- baddeleyite-type HfO2, oxygen–silicon defect pair (O(i)–Si(Hf)), lowest formation energy configuration for each q: r²SCAN (remark: not checked against measurements) charge-state transition level (0/1+) referenced to the VBM 0.51 eV, ∂(ε(+1/0) − E_VBM)/∂P 41 meV/GPa, shift per unit pressure of the (+1/0) trap depth measured from the conduction band edge, E_C − E_T -35 meV/GPa
- 4H-CSi in P63mc, interstitial sodium (Na(i)): HSE06 + a hydrogenic model with r2SCAN's band mass (remark: a lower state may be missing; the host's gap may be too narrow; this method missed its lab check) charge-state transition level (0/1+) referenced to the VBM 3.09 eV, charge-state transition level (0/1+) under the CBM 0.05 eV